{"compound": "monoclinic CuPd₃F₉", "space_group": "Cc", "method": "r2SCAN meta-GGA", "total magnetic moment per atom [μB per atom]": 0.00}
{"compound": "hexagonal Gd₃CoAl₃Ge₂", "space_group": "P6̄2m", "method": "r2SCAN meta-GGA", "total magnetic moment per atom [μB per atom]": 0.00}
{"compound": "monoclinic In₃VCl₆", "space_group": "P2₁/c", "method": "r²SCAN+U+rVV10", "total magnetic moment per atom [μB per atom]": 0.20}
{"compound": "triclinic Ni₂Pt", "space_group": "P1̄", "method": "r2SCAN meta-GGA", "total magnetic moment per atom [μB per atom]": 0.66}
{"compound": "orthorhombic TiNi₅", "space_group": "Cmmm", "method": "r2SCAN meta-GGA", "total magnetic moment per atom [μB per atom]": 0.22}
{"compound": "BaRhTeO6", "space_group": "P312", "method": "r2SCAN meta-GGA", "total magnetic moment per atom [μB per atom]": 0.00}
{"compound": "Fe3Ni12Ga", "space_group": "P4/mmm", "method": "r2SCAN meta-GGA", "total magnetic moment per atom [μB per atom]": 1.06}
{"compound": "tetragonal Ti₅Co₄Al", "space_group": "P4/mmm", "method": "r2SCAN meta-GGA", "total magnetic moment per atom [μB per atom]": 0.47}
{"compound": "monoclinic YMgCo", "space_group": "C2/m", "method": "r2SCAN meta-GGA", "total magnetic moment per atom [μB per atom]": 0.00}
{"compound": "Mn2Am3Sb3O14", "space_group": "R-3m", "method": "r²SCAN+U", "total magnetic moment per atom [μB per atom]": 0.82}
{"compound": "tetragonal Sr₃Cu₂O₄F₂", "space_group": "I4/mmm", "method": "r²SCAN+U", "total magnetic moment per atom [μB per atom]": 0.00}
{"compound": "rhombohedral Ta₂CrMn₃", "space_group": "R3̄m", "method": "r2SCAN meta-GGA", "total magnetic moment per atom [μB per atom]": 0.76}
{"compound": "tetragonal Cs₂PuI₅Cl", "space_group": "I4mm", "method": "r²SCAN+rVV10", "total magnetic moment per atom [μB per atom]": 0.44}
{"compound": "CaTiAs", "space_group": "P4/nmm", "method": "r2SCAN meta-GGA", "total magnetic moment per atom [μB per atom]": 0.00}
{"compound": "monoclinic CuRuTeO₆", "space_group": "C2/c", "method": "r²SCAN+U", "total magnetic moment per atom [μB per atom]": 0.00}
{"compound": "tetragonal K₂NaIrO₄", "space_group": "I4̄", "method": "r2SCAN meta-GGA", "total magnetic moment per atom [μB per atom]": 0.25}
{"compound": "monoclinic Sr₂InPuO₆", "space_group": "P2₁/c", "method": "r²SCAN+U", "total magnetic moment per atom [μB per atom]": 0.30}
{"compound": "trigonal KLiNpBr₆", "space_group": "P3̄1c", "method": "r²SCAN+U", "total magnetic moment per atom [μB per atom]": 0.33}
{"compound": "orthorhombic La₂MgCo₂", "space_group": "Cmmm", "method": "r2SCAN meta-GGA", "total magnetic moment per atom [μB per atom]": 0.00}
{"compound": "monoclinic Ba₈PdIn₂", "space_group": "C2/m", "method": "r2SCAN meta-GGA", "total magnetic moment per atom [μB per atom]": 0.00}
{"compound": "SrGdCuSe3", "space_group": "Pnma", "method": "r²SCAN+rVV10", "total magnetic moment per atom [μB per atom]": 0.00}
{"compound": "orthorhombic RbCuPaSe₃", "space_group": "Cmcm", "method": "r²SCAN+rVV10", "total magnetic moment per atom [μB per atom]": 0.00}
{"compound": "Np2PuF11", "space_group": "Ibam", "method": "r²SCAN+U", "total magnetic moment per atom [μB per atom]": 0.79}
{"compound": "monoclinic BaSr₇Cu₄Co₄O₂₄", "space_group": "Cm", "method": "r²SCAN+U", "total magnetic moment per atom [μB per atom]": 0.30}